ZnTe (F-43m) with a substitutional arsenic concentration of 1.1×10²¹ cm⁻³ (6.25% of the tellurium sublattice), without spin-orbit coupling, r2SCAN+rVV10 cell size and shape kept as before doping, periodically spaced neutral dopants by LAK on r²SCAN geometries (remark: the same calculation in HSE06 missed its lab check) => band-filling shift of the absorption edge for as many holes in the rigid bands of the dopant-free host 0.454 eV, hole optical mass from rigid-band filling of the pure host to the same carrier concentration 0.548 m₀, unscreened plasma frequency ħω_p (rigid-band model of the undoped host, same hole density) 1.67 eV
substitutionally Sb-doped Zn₂SnO₄ (P₄₁₂₂) (6.25% of Zn sites, 1.5×10²¹ cm⁻³), r2SCAN cell dimensions of the dopant-free crystal, periodic neutral dopants on 4-coordinate sites with O ligands, local point group 2, spin-orbit effects excluded by HSE06 on r²SCAN geometries (remark: this method missed its lab check) => Burstein–Moss shift of the undoped host at the same electron concentration in the rigid-band approximation 1.384 eV, Drude effective mass of the dopant-free host with as many conduction electrons, modelled with rigid bands 0.454 m₀, unscreened plasma energy Ep for an equal density of conduction electrons in the frozen band structure of the undoped crystal 2.17 eV
InGaZnO4 (R3m) with P on 11.1% of the Zn sites (1.4×10²¹ cm⁻³), crystal with Ga and Zn in separate layers, periodic array of neutral dopants, at the undoped r2SCAN lattice, site symmetry m, no spin-orbit coupling by r²SCAN (remark: the same calculation in HSE06 missed its lab check; the host is distorted throughout the cell; another form is close in energy, and other methods may prefer it) => Burstein–Moss shift of the undoped host at the same electron concentration in the rigid-band approximation 1.350 eV, Drude effective mass of the dopant-free host with as many conduction electrons, modelled with rigid bands 0.467 m₀, unscreened plasma energy Ep for an equal density of conduction electrons in the frozen band structure of the undoped crystal 2.01 eV
Sn-doped GaSb (F-43m, 5.5×10²⁰ cm⁻³, 3.12% of Ga sites substituted), without spin-orbit coupling, r2SCAN+rVV10 cell size and shape kept as before doping, periodically spaced neutral dopants by TASK on r²SCAN geometries (remark: the same calculation in HSE06 missed its lab check; the sampled k-points may miss some valleys) => increase in the absorption threshold energy on adding the same number of electrons to the undoped host in jellium 0.597 eV, conductivity effective mass of the undoped host with an equal electron concentration in jellium 0.175 m₀, bare plasma frequency ωp of the dopant-free host with equally many electrons in jellium 2.08 eV